We ran N12-SX on SnCu2S2Se (Cmc21) and found that its calculated E_g^dir is 0.604 eV.
When La substituting for Ba in Ba2Ag3Sn5 (C222) (1 in 6) is calculated with DFT (PBEsol), the electronic density of states near the Fermi level (within about 0.4 eV) is 0.419 states/eV per atom.